DFT results

Within r2SCAN+rVV10, KTlTe3 in Imm2 (gap: own, wavelength: 2000, thickness: 500) is found to have a Δn at 2000 nm of 2.163.

Within PBEsol, auricupride (Cu3Au) is found to have a λep⟨(ħω)²⟩ of 38 meV² and a logarithmic average phonon frequency ω_log of 14.0 meV.

Si2(CN2)N2 in Aea2 was studied in r2SCAN+rVV10, where its volume equals 13.1 Å^3/atom.

Within r2SCAN, Zn17V6O32 in P-1 is found to have a formation energy per atom of -1.94 eV atom⁻¹.

Na2TiBr6 in R-3 was studied in r2SCAN+rVV10, where its density ρ equals 3.75 g/cm^3 and its crystal binding energy relative to isolated atoms equals 3.31 eV atom⁻¹.

TlCuZrS3 in Cmcm was studied in r2SCAN, where its density ρ equals 5.81 g/cm^3, its signed distance to the hull of all other phases (positive above) equals -29 meV per atom and its crystal binding energy relative to isolated atoms equals 4.60 eV atom⁻¹.

AsPSe3 in R3m was studied in r2SCAN+rVV10, where its net magnetic moment μ equals 0.00 μB per atom.

Within G₀W₀@r2SCAN, Li3Sc(BO3)2 in P21/c is found to have a smallest vertical quasi-particle gap at the G₀W₀ level with an r²SCAN reference of 8.46 eV and a ΔEg (direct minus fundamental, G0W0 from r²SCAN) of 0.05 eV.

Within r2SCAN, CsNb2HO5 in P41 is found to have a net magnetic moment μ of 0.00 μB per atom.

Within r2SCAN, of the electrons alone, at long wavelengths, LiSc(CN2)2 in C2/m is found to have an index of refraction of 2.032 and a n_max − n_min of 0.769.

CaYSi4 in I-4m2 was studied in r2SCAN, where its r2SCAN logarithmically averaged phonon energy ħω_log equals 18.8 meV, its London magnetic penetration depth of the defect-free crystal from r2SCAN equals 53 nm, its ξ0 (clean limit, r2SCAN) equals 256 nm, its r2SCAN superconducting gap anisotropy on the Fermi surface equals 41 % and its r2SCAN product λ⟨ω²⟩ of EPC constant and mean square phonon frequency equals 362 meV².

Within HSE06 with spin-orbit coupling, Pb2GeS4 in P21 is found to have an offset of the lowest direct bandgap above the fundamental bandgap (HSE06 hybrid functional with spin–orbit interaction) of 0.21 eV and a HSE06 band gap reduction due to spin-orbit coupling of 0.38 eV.